Formula & Symmetry & System & Functional & Remark & Result & experiment \\
\hline
GaCr₂V₃ & P3̄m1, #164 & (112̄1) slab, spin-paired calculation & GGA-PBEsol & - & vacuum work function 4.25 eV & - \\
LiVOF3 & P21 & - & r²SCAN+U & - & shear elastic modulus 31 GPa; Young's modulus 75 GPa & - \\
IrGe & Pnma, #62 & - & r²SCAN & - & magnetization M 0.00 μ_B/atom & - \\
CsCl-type CsI & - & - & HSE & - & calculated Eg (direct) 4.89 eV & band gap = 6.4 eV (B2 (CsCl type), at zero pressure) \\
Al₅Co₆Mn & Cmmm, #65 & - & r²SCAN & - & calculated band gap 0.00 eV & - \\
Co₄La₂Ba₂O₁₁ & Pmmm, #47 & - & r²SCAN+U & - & shear elastic modulus 73 GPa; Young's modulus 187 GPa & - \\
VAgRb₂Se₄ & Fddd, #70 & - & HSE & - & calculated Eg (direct) 2.09 eV; calculated band-gap energy (incl. SOC) 1.96 eV & - \\
CoCuCsF₆ & C2/c, #15 & - & r²SCAN & - & crystal density 4.49 g/cm^3; energy relative to the most stable decomposition products -12 meV/atom; cohesive energy Ec 3.96 eV atom⁻¹ & - \\
GdYAl & Pnma & - & r²SCAN & - & shear elastic modulus 25.1 GPa; Young's modulus 65 GPa & - \\
Fe₇Li₄O₁₂ & P2₁, #4 & - & r²SCAN+U & - & E_f -1.80 eV atom⁻¹ & - \\
AlNiY₃Te₇ & P6₃, #173 & - & r²SCAN & - & crystal density 5.87 g/cm^3; energy relative to the most stable decomposition products 92 meV/atom; cohesive energy Ec 4.17 eV atom⁻¹ & - \\
DyFe4Si2 & Pnnm & - & r²SCAN & 4f moments left out & magnetization M 1.31 μ_B/atom & - \\